Simulation summary

4H-SiC (P63mc), Sc on Si's site next to vanadium (V, which isn't a vacancy) on Si's site, 4H polytype, charge +1, spin 1/2, on the quasi-cubic site of Si and the quasi-cubic site of Si, about C1 symmetry, nucleus: C with 4 Si at 1.88 to 1.90 Å, 2.81 Å from the atom with the most spin, the higher in isotropic coupling's size of 2 such | PBEsol on HSE06 geometries | carbon-13 contact hyperfine coupling: 8.35 MHz | b(¹³C) (where A∥ = a + 2b): 7.34 MHz | atomic spin population (Voronoi partitioning): 0.068 electrons